First-principles data

Compound & System & Method & Remark & Result \\
\hline
bare α-quartz SiO2(0001), closed by siloxane bridges & reaction SiMe3(NMe2) → SiMe3* + NMe2* (dissociative adsorption), 1.44 nm² cell & rev-vdW-DF2//r²SCAN+rVV10 & r2SCAN+rVV10 missed its lab check on barriers; may be largely strain & ΔE‡ (from the adsorbed state) 3.36 eV; E$_{TS}$ relative to separated reactants 2.91 eV; ΔE‡_rev 0.06 eV; max(E$_j$ − E$_i$) over all states i and later states j of the reaction path 3.36 eV \\
Si(100)-(2×1), with one H on each dimer atom & reaction butanal → C4H8O(H)* (in which the surface's Si-H bond parts, with what it took from the surface in brackets), 1.18 nm² cell & rev-vdW-DF2//r²SCAN+rVV10 & r2SCAN+rVV10 missed its lab check on barriers & barrier height measured from the adsorbed state 1.14 eV; E$_{TS}$ relative to the separated reactants 0.81 eV \\
a-Si$_3$N$_4$ slab carrying 4.3 F and 4.3 NH per nm² of surface & etch step (*N)3SiF + HF(g) → (*N)2SiF2 + *NH (HF breaking the Si-N back bond), at the Si that starts bonded to F at 1.58, N at 1.73, N at 1.77 and N at 1.80 Å, whose 1.80 Å bond breaks, 1.16 nm² cell & r²SCAN+rVV10 & this method missed its lab check on barriers; its edge-sharing tetrahedra may be unusually reactive; one patch of a glass that a learned potential made; one site of one small amorphous model; the surface is metastable, as it has a lower form & barrier height ΔE‡ above the adsorbed pre-reaction complex 0.97 eV; TS energy relative to isolated reactants 0.47 eV; backward activation energy E$_a$,b 2.52 eV \\